DFT results

Calculations on heavily doped InGaZnO4 (R3m) in which 1.4×10²¹ rhenium atoms per cm³ replace 11.1% of the gallium atoms (crystalline, Ga and Zn in distinct layers, ordered neutral dopants, lattice constants fixed at pristine r2SCAN values, dopant site symmetry m, SOC neglected) with r2SCAN meta-GGA (remark: not checked against measurements; another form is close in energy, and other methods may prefer it) yield a calculated mean energy of the majority-spin Re d level in the gap (above the valence band edge) of 1.45 eV, a calculated bottom of the majority-spin Re d level in the gap (above the valence band edge) of 1.21 eV, a calculated top of the majority-spin Re d level in the gap (above the valence band edge) of 1.63 eV, a filling of the majority-spin Re d level in the gap of 100 % and a share on Re of the majority-spin Re d level in the gap of 65 %.